Cd₂MgAs₂ in P-3m1, #164 by HSE06 with spin-orbit coupling -> minimum direct gap minus fundamental gap from HSE06 with spin-orbit coupling 0.03 eV, E_g(HSE06) − E_g(HSE06+SOC) 0.04 eV
Sn₂CdGeSe₄ in R3m, #160 by HSE06 with spin-orbit coupling -> minimum direct gap minus fundamental gap from HSE06 with spin-orbit coupling 0.22 eV, E_g(HSE06) − E_g(HSE06+SOC) 0.06 eV
Bi₃TlTe₂I₆ in Pc, #7 by HSE06 with spin-orbit coupling -> minimum direct gap minus fundamental gap from HSE06 with spin-orbit coupling 0.01 eV, E_g(HSE06) − E_g(HSE06+SOC) 1.10 eV
AgAsSe₂ in R-3, #148 by HSE06 with spin-orbit coupling -> minimum direct gap minus fundamental gap from HSE06 with spin-orbit coupling 0.14 eV, E_g(HSE06) − E_g(HSE06+SOC) 0.05 eV